| Formula | Case | Functional | Remark | Result |
|---|---|---|---|---|
| AlN | H interstitial adjacent to Ge incorporated on the Al sublattice, charge +1, spin 1/2, about Cs symmetry, nucleus: Ge with 4 N at 1.87 Å, part of the defect, 2.52 Å from the atom with the most spin | DD-PBE0 on HSE06 geometries | this charge is never the stable one; the isotropic part lacks core polarization | a_iso(⁷³Ge) -3.27 MHz; anisotropic ⁷³Ge hyperfine coupling constant b (A∥ = a + 2b) -0.27 MHz |
| Mg/Ti co-substituted wurtzite GaN with cation-site fractions of 16.7% Mg and 16.7% Ti | (0001)-oriented film at +2% biaxial strain, single Ga32Mg8Ti8N48 special quasirandom structure | r²SCAN+rVV10 | not checked against measurements | a-axis lattice parameter 3.293 Å; c 5.095 Å |